DFT results

SrSb2O4 (C2/c, #15) / r2SCAN+rVV10 / volume: 15 Å³ per atom
NaLa2MnS5 (I4/mcm, #140) / r2SCAN meta-GGA / density: 3.95 g/cm³ / energy above competing phases: 129 meV/atom / cohesive energy: 4.78 eV/atom / states at Fermi level: 0.46 per eV per atom